r2SCAN run on Ti3Ta (space group Fm-3m) finished: magnetic moment = 0.34 μB/atom
r2SCAN run on GaSrH5 (space group Pnma) finished: magnetic moment = 0.00 μB/atom
r2SCAN run on MnMoTa4 (space group P4/mmm) finished: magnetic moment = 0.00 μB/atom
r2SCAN+U run on NaFeF3 (space group Pnma) finished: magnetic moment = 0.00 μB/atom
r2SCAN+rVV10 run on Nb3K2Br9 (space group C2/m) finished: magnetic moment = 0.00 μB/atom
HSE06 run on MgCN2 (magnesium carbodiimide) (space group R-3m) finished: magnetic moment = 0.00 μB/atom
HSEsol run on ZrAg4Se4 (space group I-42m) finished: magnetic moment = 0.00 μB/atom
r2SCAN run on Ga4La2Ba6O15 (space group Cc) finished: magnetic moment = 0.00 μB/atom
rev-vdW-DF2 run on In2ScTe4 (space group R-3m) finished: magnetic moment = 0.00 μB/atom
r2SCAN+rVV10 run on ordered Hg0.75Cd0.25Te (space group I-42m) finished: magnetic moment = 0.00 μB/atom
r2SCAN run on BiAgO2 (space group P21/m) finished: magnetic moment = 0.00 μB/atom
r2SCAN run on La2OSeF2 (space group R-3m) finished: magnetic moment = 0.00 μB/atom
r2SCAN run on kesterite ZnAg2SiS4 finished: magnetic moment = 0.00 μB/atom
r2SCAN+rVV10 run on Sb8Te3 (space group R-3m) finished: magnetic moment = 0.00 μB/atom
r2SCAN+rVV10 run on Sc3SbTe3 (space group I4132) finished: magnetic moment = 0.00 μB/atom
r2SCAN run on WSn7O16 (space group R-3) (remark: the magnetic order is undecided) finished: magnetic moment = 0.07 μB/atom